DFT results

Within DFT (PBEsol), a neutral Ga vacancy (Vac_Ga) (next to 8 Ga, 3 Nb and 1 V) in monoclinic NbVGa6 (space group C2/m) (cell size N_atoms = 24) is found to have a DOS within ~0.4 eV of EF of 0.398 states/eV per atom.
A (110) film of SrTe (about 9 Å thick) was studied in HSE06 hybrid DFT, where its theoretical lowest direct bandgap equals 2.567 eV.